First-principles data

* amorphous In-Ga-O with In:Ga = 3:1, O atom (bonded to 3 In; 3.60 Å from the defect) at interstitial H (charge +1; as a hydroxyl; nearest metals Ga at 2.4 Å, In at 2.6 Å, In at 2.7 Å, In at 2.8 Å and In at 3.1 Å): HSE06 on r²SCAN geometries (remark: such values missed their lab check; a learned potential made the glass; the sign means little, as η is near 1) quadrupole coupling C_Q of ¹⁷O -5.06 MHz
* amorphous indium gallium zinc oxide with an atomic ratio of In:Ga:Zn = 10:1:1, O atom (bonded to 3 In and 1 Ga; 3.28 Å from the defect) at an O vacancy (charge +2; the missing O was bonded to 2 In and 1 Zn; nearest metals Zn at 2.2 Å, In at 2.3 Å, In at 2.9 Å, Ga at 3.0 Å and In at 3.6 Å): r²SCAN (remark: such values missed their lab check; a learned potential made the glass) quadrupole coupling C_Q of ¹⁷O 2.57 MHz, field-gradient asymmetry η 0.57